Computed values

interstitial C at the B20 CoSi(001)/N-terminated TiN(111) interface, energetically preferred site, 1.15 nm² of interface per solute atom, 6:15 surface cells matched at 0°, mismatch strain of 1.5% and -2.4% taken up by TiN by r2SCAN (remark: an idealized interface, with no sites tried inside the TiN; may not be fully relaxed; the host has moments that may be an artifact; the interface was relaxed in a higher electronic state) → smallest C-N spacing around the C solute 1.40 Å, smallest C-Si spacing around the C solute 1.84 Å, Bader charge of the C solute -1.15 e, C solute Voronoi volume 8.6 Å3